DFT results

Compound; Symmetry; Case; Theory; Result
CrMoCN; P3m1; +1% biaxial strain in the (0001) plane; PBEsol; total magnetic moment per atom 0.18 μB per atom
MgZnO₂; Pmc2₁, no. 26; -; MACE-MPA-0 (machine-learned potential); formation energy per atom -2.18 eV per atom
Ru₃Co₂Ni₃; P4̄m2, no. 115; -; PBEsol; cell volume per atom 11.5 Å³/atom
rock-salt LiCl; -; under biaxial strain of +0.8% in the (110) plane; PBE; "E_strained − E_unstrained 0.467 meV atom⁻¹; mean in-plane stress (negative in compression) 0.544 GPa"